DFT-HSE06 gives LiI·H2O (Pmma, no. 51) a calculated E_g (direct) of 4.98 eV.